We ran r2SCAN+rVV10 on the reaction Ga-O + CH3OH → Ga-OCH3 + H-O of one molecule with one Ga-O bond in amorphous InGaZnO4 (at one 1.91 Å bond picked for a low transition state, with the attacked Ga bonded to 5 O, and the leaving O to 2 Ga and 1 In at angles of 104° and 105° to the bond, with the molecule beside it, before it reacts) (remark: a learned potential made the glass; other bonds change too) and found that its Bader charge of the attacked Ga is 1.94 e, its Bader charge of the leaving O is -1.29 e, its Bader charge of the molecule's O is -1.22 e and its Bader charge of the transferred H is 0.64 e.